{"compound": "YbCuSb", "space_group": "Cmc21", "system": "Bi substituting for Sb, 1 in 8", "method": "PBEsol", "remark": "doubtful", "substitution energy E_sub [eV]": 0.63}
{"compound": "ZrTi₂V₃C₆", "space_group": "C2/m", "system": "Mn_Ti, 1 in 4", "method": "SevenNet-l3i5 (machine-learned potential)", "substitution energy E_sub [eV]": 2.75}
{"compound": "LaYAg2", "space_group": "Fm-3m", "system": "Pt substituting for Ag, 1 in 16", "method": "HSE06", "substitution energy E_sub [eV]": -2.06}
{"compound": "Cd2Zn4S3Se3", "space_group": "Pm", "system": "Hg substituting for Zn (site 1 of 4), 1 in 8", "method": "r2SCAN", "substitution energy E_sub [eV]": 1.38}
{"compound": "antiferrodistortive STO", "system": "Re_Ti, 1 in 8", "method": "MACE-MPA-0 (machine-learned potential)", "substitution energy E_sub [eV]": 5.31}
{"compound": "Pb₃Sn₂HgSe₆", "space_group": "P1̄", "system": "Al_Pb (site 2 of 2), 1 in 9", "method": "rev-vdW-DF2", "remark": "doubtful: it includes the strain energy of another functional's geometry", "substitution energy E_sub [eV]": -0.26}
{"compound": "SbTeSe", "space_group": "C2/m", "system": "Ge substituting for Sb, 1 in 12", "method": "LDA", "remark": "doubtful: it includes the strain energy of another functional's geometry", "substitution energy E_sub [eV]": 0.24}
{"compound": "Ag₂CdSnSe₄", "space_group": "I4̄2m", "system": "P_Se, 1 in 20", "method": "PBEsol", "substitution energy E_sub [eV]": 1.19}
{"compound": "Hf₂TaS₅Te", "space_group": "P1", "system": "N_S (site 2 of 5), 1 in 20", "method": "r²SCAN+rVV10", "remark": "doubtful: it includes the strain energy of another functional's geometry", "substitution energy E_sub [eV]": 0.29}
{"compound": "FeCo₂InN", "space_group": "P4/mmm", "system": "P_N, 1 in 6", "method": "r2SCAN", "remark": "doubtful", "substitution energy E_sub [eV]": 0.51}
{"compound": "ZrSn₂S₂Se₄", "space_group": "P3m1", "system": "Bi_Sn (next to 3 S and 3 Se), 1 in 8", "method": "r²SCAN+D3(BJ)", "substitution energy E_sub [eV]": 1.20}
{"compound": "Li3H3N2", "space_group": "Pm", "system": "S substituting for N (4-fold site), 1 in 8", "method": "r2SCAN", "remark": "doubtful", "substitution energy E_sub [eV]": -0.53}